Computed values

Within r²SCAN with HSE06 band edges, nitrogen substituting for oxygen (N_O) in GaAl7O12 (gallium aluminum oxide) [R-3] (18f position, fractional coordinates 0.0, 0.16, 0.25, synthesis conditions most favouring the defect) is found to have a formation energy (E_F = E_g/2) of 2.40 eV. Within DD-RSH-CAM, potassium substituting for barium (K_Ba) in BaIn2O4 (barium indium oxide) [P21/c] (Wyck. 4e, frac. coords [0.08, 0.24, 0.44]) is found to have a zero-phonon transition energy for electron capture by the q = 0 defect of 2.30 eV, a Franck-Condon shift d_FC for capture of an electron by a center of charge 0 of 1.39 eV, a mean phonon energy ħω for electron capture at q = 0 of 39 meV, a lower bound on the HR factor for electron capture at charge 0 of 35.5, a classical ΔE_b for nonradiative electron capture at charge 0 of 0.15 eV and an E_em (radiative e⁻ capture, initial charge 0) of 0.92 eV. Indium substituting for tin (In_Sn) in SnB2O3F2 [P31m] (Δμ at the growth limit of lowest defect ΔH_f) was studied in r²SCAN+rVV10 with HSE06 band edges, where its formation energy in the +1 charge state with the Fermi level at the valence band maximum equals -0.55 eV, its formation energy in the 0 charge state with the Fermi level at the valence band maximum equals 0.68 eV and its formation energy in the -1 charge state with the Fermi level at the valence band maximum equals 3.28 eV. Aluminum substituting for germanium (Al_Ge) in Sr2Ge3O8 [C2/m] (Wyckoff site 4h, x = 0, y = 0.26, z = 0.5) was studied in r²SCAN with HSE06 band edges, where its E(0/-1) - E_VBM equals 1.57 eV and its E_CBM - E(0/-1) equals 3.09 eV. The (10-14) surface of CaTi4(PO4)6 [R-3] (ending in O over Ti2O3, O and PO) was studied in r2SCAN, where its filled surface-state level above E_v equals 0.63 eV, its unoccupied surface-state depth (E_c − E_ss) equals 0.18 eV and its scalar surface stress ½ Tr f (positive if tensile) equals 0.5 N/m. Within r2SCAN, a dilute Mo impurity in CrB-type vanadium monoboride (remark: it replaces V; with a chemical potential of -1.21 eV for the replaced atom) is found to have an impurity solution energy relative to its pure element of -0.49 eV. Within r²SCAN+U, a (110)-oriented surface of K2NaNiF6 (potassium sodium nickel fluoride) [I4/mmm] (terminated by half a plane of K, with F beneath, from the bulk band edges) is found to have an ionization potential of 5.52 eV. Within r2SCAN, a (11-20)-oriented surface of rhombohedral lanthanum aluminate (terminated by 2 O, with O beneath, from the bulk band edges) is found to have an ionization potential of 6.76 eV. The (001) surface of La2Ni4GaSb3 [P-4m2] (ending in half a plane of La over Ni) was studied in r2SCAN, where its E_vac − E_F equals 2.26 eV. A vacancy–boron defect pair (Vac_Si–B_Si) in β-silicon carbide was studied in HSE06 (remark: B_Si–v_Si(0) can rearrange into a lower defect; B_Si–v_Si can rearrange into a lower defect; v_Si can rearrange into a lower defect), where its pair binding energy (B_Si^{0} + Vac_Si^{0} -> (B_Si-Vac_Si)^{0}, energy cost of separating the pair) equals 0.92 eV. Within DD-RSH-CAM, Gd on Na's site in NaBr·2H2O [P21/c] (remark: further charges may be stable; 4f levels left out) is found to have an E(+2/+1) - E_VBM of 5.63 eV, an E_CBM - E(+2/+1) of 2.58 eV, an E(+1/0) - E_VBM of 7.35 eV and an E_CBM - E(+1/0) of 0.86 eV. Within r²SCAN+rVV10, Y2OBr3 [C2/m] is found to have an E_exfol of 15.2 meV/Å^2, an E_exf per atom of 48 meV/atom, an ionisation energy I of the free-standing layer of 4.09 eV and an E_vac − E_CBM (monolayer) of 2.75 eV.